hexagonal Ti₃GeN₂ in No. 194 was studied in isotropic Eliashberg theory in r²SCAN, where its superconducting critical temperature T_c (isotropic Migdal–Eliashberg, r2SCAN, with any spin–orbit coupling correction) equals 3.1 K.

hexagonal CaZnSn in No. 186 was studied in DFT-r2SCAN, where its density equals 5.26 g/cc, its decomposition energy ΔE_d (compound minus competing phases) equals -56 meV/atom, its cohesive energy equals 2.85 eV/atom and its density of states at the Fermi level equals 0.08 per eV per atom.